First-principles data

According to PET-MAD-S 1.6 (machine-learned potential), Rb$_{2}$BaCd$_{2}$Se$_{3}$S [Cm, No. 8] (remark: doubtful: the cell and its end members may not have kept one structure) has a ΔH$_{mix}$ relative to Rb$_{2}$BaCd$_{2}$Se$_{4}$ (C2/m) and Rb$_{2}$BaCd$_{2}$S$_{4}$ (C2/m) of 6.424 meV per atom.